compound & symmetry & system & theory & adsorption energy of intact CH$_4$ (r²SCAN) [eV] \\
\hline
Sr2Ge & Fm-3m & (110) surface & r²SCAN & -0.15 \\